First-principles data

Task: estimate the r²SCAN result for Cu_Nb in Nb₂SrBa₃O₉ (space group P3̄m1) (1 out of 4).
Answer: unit cell dimension a 5.909 Å, length of lattice vector c 7.505 Å, doped-site bond distance d_avg, averaged over the 3 nearest neighbours 1.848 Å and change in average atomic volume -3.591 %

Q: What does r²SCAN give for Mo₄V (space group R3̄m)?
A: The unit cell dimension a is 4.405 Å, the length of lattice vector c is 13.50 Å, the mass per unit volume is 9.544 g cm⁻³, the average nearest-neighbor distance is 2.684 Å and the closest atom–atom distance is 2.681 Å.

Task: estimate the r²SCAN result for Pb_In (next to 3 As and 1 P) in Ga₂In₄PAs₅ (space group C2) (1 out of 12).
Answer: unit cell dimension a 5.935 Å, lattice parameter b 17.96 Å, length of lattice vector c 5.941 Å, doped-site bond distance d_avg, averaged over the 4 nearest neighbours 2.743 Å and change in average atomic volume 1.455 %

Task: estimate the HSE06 result for P substituting for O (site 1 of 3) in titanite-type CaGe2O5 (space group C2/c) (1 in 20).
Answer: unit cell dimension a 6.651 Å, lattice parameter b 8.932 Å, length of lattice vector c 7.184 Å, doped-site bond distance d_avg, averaged over the 2 nearest neighbours 2.247 Å and change in average atomic volume 5.681 %